First-principles data

formula & symmetry & case & functional & remark & result \\
\hline
Ti2Au2CuZnAl2 & No. 115 & - & HSE12 & - & density of states N(E) averaged over approximately EF ± 0.2 eV 0.335 states/eV per atom \\
Ti2CuAl3 & No. 65 & in the Ti2PtAl3 lattice & r2SCAN & - & ⟨dNN⟩ 2.742 angstrom; average Cu-site bond length (12 nearest neighbors) 2.774 angstrom \\
MgB2GeO6 & No. 148 & +1.5% isotropic strain within the (11-20) plane & r2SCAN & - & (11-20) out-of-plane strain -0.637 % \\
LiIBr2 & P63/mmc & -2% uniaxial strain along [1-100] & HSE06 & - & calculated E_gap 1.67 eV \\
HfSiGe2O8 & Cmmm & - & PBEsol & - & B0 233 GPa \\
Ta2NbRu2Cu & No. 99 & - & PBEsol & - & density of states N(E) averaged over approximately EF ± 0.2 eV 0.757 states/eV per atom; GH 71.35 GPa; Young's modulus (Voigt–Reuss–Hill average) 194.1 GPa; C11 355.3 GPa; C12 169.9 GPa; C13 197.7 GPa \\
HfAgZn4 & No. 123 & - & PET-MAD-S 1.6 (machine-learned potential) & without LO-TO splitting & ω_max(Γ) 182 1/cm \\
Ir2CoNi & C2/m & +0.75% uniaxial strain along [100] & MACE-MPA-0 (machine-learned potential) & - & E_strain 0.908 meV/atom; axial stress under uniaxial loading (tensile positive) 2.971 GPa \\
RbAu3Si & R3m & - & rSCAN & - & calculated E_gap 0.20 eV \\
LaAgZnAs2 & P3m1 & - & r2SCAN & doubtful & c-axis phonon thermal conductivity κph at room temperature 0.995 W/(m K) \\
BaSrB2S5 & P1 & - & SevenNet-0 (machine-learned potential) & - & GH 7.08 GPa; Young's modulus (Voigt–Reuss–Hill average) 19.04 GPa; highest phonon frequency at q = 0 for the cell used in the calculation 827.2 1/cm; Voigt-Reuss-Hill Poisson ratio ν_VRH 0.344; longitudinal sound velocity vl (polycrystalline) 3.315 km s⁻¹; shear sound speed (polycrystalline) 1.617 km s⁻¹ \\
gallium monoarsenide & No. 136 & +3.6% biaxial strain in (001), no Poisson relaxation & r2SCAN & - & wavenumber of the lowest-lying optical phonon at the Brillouin zone centre (negative if imaginary) 39.55 1/cm \\
TlNaCdSnS4 & No. 82 & - & r2SCAN & - & wavenumber of the lowest-lying optical phonon at the Brillouin zone centre (negative if imaginary) 40.92 1/cm \\
HfNbTi2N4 & No. 139 & - & r2SCAN & - & density of states N(E) averaged over approximately EF ± 0.2 eV 0.440 states/eV per atom \\
Ti2TaBi & No. 123 & - & r2SCAN & - & E_f -0.12 eV/atom \\
MnPt5 & Cmmm & - & PBEsol & - & density of states N(E) averaged over approximately EF ± 0.2 eV 1.056 states/eV per atom; spin polarization near EF 22.35 %; GH 91.60 GPa; Young's modulus (Voigt–Reuss–Hill average) 245.6 GPa; maximum local spin moment 3.728 Bohr magnetons; Voigt-Reuss-Hill Poisson ratio ν_VRH 0.341 \\